Computed values

Calculations on Ir3Ge7 in Im-3m with PBEsol yield a bulk elastic modulus of 163 GPa.